DFT results

We ran hybrid DFT (HSE06) on an In2GaAs3(100) slab (I-4m2) (8.4 Å slab) and found that its ionization potential is 5.26 eV.
When a Ge2NPO(010) slab (Cc) (6.2 Å slab) is calculated with HSE06@PBE, the ionization potential is 6.25 eV.
We ran HSE06@PBE on the (110) surface of HfZrO4 (I41/a) (5.4 Å film) and found that its ionization potential is 6.44 eV.
We ran rSCAN on a two-dimensional crystal of MoSeTe (P-3m1) (thickness of 3 layers) (remark: doubtful) and found that its ionization potential is 4.38 eV.